Computed values

With r2SCAN+D4, we obtain for a (10$\bar{1}$0)-oriented surface of trigonal Sr$_2$CaO$_3$ (P$\bar{3}$m1, trigonal) (slab thickness = 9.2 Å) an electron affinity of 1.8 eV.
Calculations on the V$_{\mathrm{Ga}}^{0}$ defect in orthorhombic Zr$_3$GaO (Cmcm, orthorhombic) (30-atom simulation cell, with respect to the elemental phases) with MS-PBEl (remark: doubtful: it includes the strain energy of another functional's geometry) yield a formation enthalpy of 3.0 eV.
With DFT-PBEsol, we obtain for a (010)-oriented surface of orthorhombic Ag$_2$AsSe$_3$ (Imm2, orthorhombic) (slab thickness = 18.0 Å) a N(E) within ~0.2 eV of E$_F$ of 0.433 states/eV per atom.
With DFT-HSE06, we obtain for a (11$\bar{2}$0)-oriented surface of rhombohedral Mg$_2$Pb$_3$S$_4$Se (R$\bar{3}$m, rhombohedral) (slab thickness = 4.0 Å) a specific surface energy of 0.2 J m-2.
With DFT-PBEsol, we obtain for L12 MnNi3 (Pm-3m) a N(E) within ~0.2 eV of E$_F$ of 1.125 states/eV per atom, an average electron speed at the Fermi level of 2.224 10⁵ m/s, a degree of spin polarisation around E$_F$ of 13.79 % and a maximum site-projected spin moment of 3.049 Bohr magnetons. In experiments on MnNi3 (Pm-3m), the ordered moment is 3.2 μB (for Mn, ordered alloy).
With BEEF-vdW, we obtain for orthorhombic TaNb$_2$Ru$_5$ (Pbam, orthorhombic) a N(E) within ~0.4 eV of E$_F$ of 0.574 states/eV per atom.
With DFT-HSE06, we obtain for a (0001)-oriented surface of trigonal Li$_2$NiO$_2$ (P$\bar{3}$m1, trigonal) (slab thickness = 4.9 Å) a mean nearest-neighbour distance of 1.931 Å, a z$_{max}$ − z$_{min}$ of the slab's atomic positions of 3.551 Å and a shortest interatomic distance d$_{min}$ of 1.879 Å.
Calculations on the As$_{\mathrm{S}}$ defect (site 2 of 3) in monoclinic Cd$_5$S$_3$Te$_2$ (Cm, monoclinic) (1-in-9 replacement) with HISS yield a calculated occupied-unoccupied gap of 0.000 eV.
Calculations on monoclinic CoNi$_2$Au$_3$Sn$_6$ (C2/m, monoclinic) with DFT-r2SCAN yield a volume of 19 Å3/atom.
Calculations on cubic TiCo$_2$Si (Fm$\bar{3}$m, cubic) with DFT-HSE06 yield a calculated bandgap of 0.0 eV.
Calculations on the V$_{\mathrm{N}}^{0}$ defect (site 4 of 4) in monoclinic Hf$_4$Zr$_3$N$_7$ (C2/m, monoclinic) (42 atoms per supercell) with N12 yield a N(E) within ~0.4 eV of E$_F$ of 0.346 states/eV per atom.
With DFT-PBEsol, we obtain for the Hf$_{\mathrm{Y}}$ defect (next to 3 S, 1 Se and 2 Si) in monoclinic Y$_4$SiSeS$_2$ (P2/m, monoclinic) (1-in-16 replacement) a N(E) within ~0.4 eV of E$_F$ of 0.344 states/eV per atom.
Calculations on the (001) surface of ZrCoGe (P4/nmm) (12.8 Å film) with DFT-r2SCAN (remark: doubtful: it includes the strain energy of another functional's geometry) yield a specific surface energy of 1.4 J m-2.
Calculations on tetragonal Ta$_2$Pd (P4/nmm, tetragonal) with rVV10 yield a compression modulus of 195 GPa.
With r2SCAN+SOC, we obtain for the Sc$_{\mathrm{Zr}}$ defect (13-fold site) in hexagonal Zr$_6$CoIn$_2$ (P$\bar{6}$2m, hexagonal) (1-in-18 replacement) a N(E) within ~0.4 eV of E$_F$ of 1.044 states/eV per atom.
Calculations on the Co$_{\mathrm{Ni}}$ defect in tetragonal NbIrNiZn (I$\bar{4}$m2, tetragonal) (1-in-8 replacement) with DFT-r2SCAN yield a length of lattice vector a of 3.903 Å, a c lattice constant of 7.299 Å, a ⟨d⟩ from the doped site to its 12 NNs of 2.694 Å and a volume change per atom of -0.109 %.
With mBEEF, we obtain for rhombohedral CaRhSb$_2$ (R3m, rhombohedral) a calculated bandgap of 0.0 eV.
Calculations on a sheet of monoclinic In$_7$GaSe$_5$S$_3$ (Pm, monoclinic) (1 ML) with PBEsol+D3(BJ) (remark: doubtful) yield an IP of 5.9 eV.
With DFT-r2SCAN, we obtain for tetragonal Nb$_3$Hg$_2$ (I4/mmm, tetragonal) a density of 11.76 g/cc, a mean nearest-neighbour distance of 2.886 Å and a Hg–neighbour distance averaged over the 14 closest atoms of 3.179 Å.
Calculations on the Bi$_{\mathrm{Te}}$ defect (site 2 of 7) in monoclinic CdHg$_6$Te$_7$ (Cm, monoclinic) (1-in-21 replacement) with optB88-vdW (remark: doubtful: it includes the strain energy of another functional's geometry) yield a substitution energy E$_{sub}$ of 1.4 eV.
Calculations on a neutral P vacancy (9-fold site) in ScRu6P4 (P-6m2) (33-atom cell, from the pure elements) with r2SCAN+SOC yield a formation enthalpy of 5.0 eV.
Calculations on a (101)-oriented surface of tetragonal InGa$_2$Sn (P4/nmm, tetragonal) (slab thickness = 12.3 Å) with DFT-HSE06 yield an E$_{vac}$ − E$_F$ of 4.1 eV.
With MACE-MPA-0 (machine-learned potential), we obtain for cubic La$_3$CBi (Pm$\bar{3}$m, cubic) a volume of 28 Å3/atom.
With TASK, we obtain for a (110)-oriented surface of cubic CdPo (F$\bar{4}$3m, cubic) (slab thickness = 7.1 Å) a calculated bandgap of 1.8 eV.
With PET-OMat-S (machine-learned potential), we obtain for the Sn$_{\mathrm{Ga}}$ defect (site 2 of 2) in D022 HfGa$_3$ (1-in-27 replacement) a substitution energy E$_{sub}$ of 0.3 eV.
Calculations on the Fe$_{\mathrm{Sn}}$ defect in monoclinic Sn$_2$Si$_3$C$_2$Ge$_3$ (C2, monoclinic) (1-in-6 replacement) with MACE-MPA-0 (machine-learned potential) (remark: doubtful: it relaxed to a cell whose proportions differ from the given one's by over 8%) yield a substitution energy E$_{sub}$ of -0.1 eV.
Calculations on tetragonal Zr$_4$NiAg (P4/mcc, tetragonal) with DFT-r2SCAN yield a length of lattice vector a of 6.675 Å, a c lattice constant of 5.350 Å, a density of 7.404 g/cc, a mean nearest-neighbour distance of 2.720 Å and a shortest interatomic distance d$_{min}$ of 2.675 Å.
With WC, we obtain for a (11$\bar{2}$0)-oriented surface of trigonal CaAg$_2$S$_2$ (P$\bar{3}$m1, trigonal) (slab thickness = 10.3 Å) an electron affinity of 3.9 eV.
Calculations on a (110)-oriented surface of orthorhombic Ba$_4$GaO (Pmn2$_1$, orthorhombic) (slab thickness = 12.4 Å) with HSE12s yield a N(E) within ~0.2 eV of E$_F$ of 0.777 states/eV per atom.
Calculations on the La$_{\mathrm{Pd}}^{0}$ defect (site 3 of 3) in orthorhombic La$_2$PtPd$_5$ (Pbam, orthorhombic) (32-atom simulation cell, with respect to the elemental phases) with DFT-PBEsol yield a formation enthalpy of 1.0 eV.
Calculations on the Ru$_{\mathrm{i}}^{0}$ defect in tetragonal CsRu$_2$As$_2$ (I4/mmm, tetragonal) (25 atoms per supercell) with DFT-PBEsol yield a N(E) within ~0.4 eV of E$_F$ of 0.845 states/eV per atom.
With DFT-PBEsol, we obtain for Au6Sn2Bi3Sb (Amm2) a polycrystalline longitudinal sound velocity of 2.927 km/s, a speed of sound (shear waves, polycrystal) of 1.165 km/s and a θ$_D$^el of 136.7 K.